Formula	Space group	Theory	Result
orthorhombic Ra(OH)$_{2}$·H$_{2}$O	Pmc2$_{1}$	r²SCAN+rVV10	V$_{zz}$(Ra) 24.9 ×10²¹ V/m²; η of the EFG at Ra 0.50
monoclinic CaMn$_{3}$O(PO$_{4}$)$_{3}$	P2$_{1}$/m	r²SCAN+U	elastic stiffness C44 46.0 GPa; elastic stiffness C55 36.7 GPa; elastic stiffness C66 55.1 GPa; elastic stiffness C15 -3.5 GPa; elastic stiffness C25 0.0 GPa; elastic stiffness C35 15.4 GPa
triclinic Pr(NH$_{2}$SO$_{3}$)$_{3}$·2H$_{2}$O	P$\bar{1}$	r²SCAN+rVV10	number of 3p electrons per sulfur atom in filled states 1.3; occupied S 3p band centre relative to the VBM -6.23 eV; number of 2p electrons per oxygen atom in filled states 4.9; occupied O 2p band centre relative to the VBM -2.75 eV
trigonal cobalt gallium germanide Co$_{2}$GaGe$_{2}$	P$\bar{3}$m1	DFT-r2SCAN	interband ε$_{2}$ at 0.5 eV 28; interband ε$_{2}$ at 0.75 eV 21; interband ε$_{2}$ at 1 eV 16; interband ε$_{2}$ at 1.25 eV 25; interband ε$_{2}$ at 1.5 eV 23; interband ε$_{2}$ at 2 eV 18
tetragonal barium palladium gallium germanide Ba$_{2}$Pd$_{4}$GaGe$_{3}$	P$\bar{4}$m2	DFT-r2SCAN	ħω_p 4.11 eV; Fermi velocity v$_{F}$ (rms) 4.54 ×10⁵ m/s; ρ$_{0}$ × λ 14.4 ×10⁻¹⁶ Ω m²; minimum unscreened plasma frequency 2.99 eV; ħω_p (max) 4.56 eV; figure of merit ρλ along the optimal transport axis 11.7 ×10⁻¹⁶ Ω m²
orthorhombic intermetallic La$_{2}$Ag$_{3}$Au	Pmm2	DFT-r2SCAN	N_5d(E$_{F}$) of La in states/(eV·La atom) 1.33; N_4f(E$_{F}$) of La in states/(eV·La atom) 0.16; N_4d(E$_{F}$) of Ag in states/(eV·Ag atom) 0.039; N_5d(E$_{F}$) of Au in states/(eV·Au atom) 0.059
Zr2(PO4)2(SeO4)	Cc	DFT-r2SCAN	conduction-band effective mass along the bc-plane normal 0.77 m₀; effective electron mass in the c direction 5.4 m₀; electron effective mass along b 5.8 m₀
monoclinic intermetallic La$_{3}$Ni$_{2}$Sn$_{4}$	C2/m	DFT-r2SCAN	bulk modulus B 71 GPa
monoclinic barium aluminum germanide Ba$_{2}$Al$_{2}$Ge$_{3}$	C2/m	DFT-r2SCAN	N_5d(E$_{F}$) of Ba in states/(eV·Ba atom) 0.25; N_3p(E$_{F}$) of Al in states/(eV·Al atom) 0.097; N_4s(E$_{F}$) of Ge in states/(eV·Ge atom) 0.010; N_4p(E$_{F}$) of Ge in states/(eV·Ge atom) 0.61
Ti4Ta4Nb3	C2/m	DFT-r2SCAN	N(E$_{F}$) with SOC 1.26 per eV per atom; cohesive energy E$_{c}$ including the spin-orbit interaction 6.12 eV atom⁻¹
RbAcSiO4	P21/m	r²SCAN shifted to the HSE06 gap	589 nm index of refraction with vibration direction nearly normal to (001) 1.67; b-axis refractive index at 589 nm 1.67; RI at 589 nm (vibration direction 4° from a) 1.71
Na2Mg3H8	C2/m	DFT-r2SCAN	convex hull distance ΔE$_{hull}$ 9 meV atom⁻¹; cohesive energy (E$_{coh}$) 2.28 eV atom⁻¹; density ρ 1.33 g/cc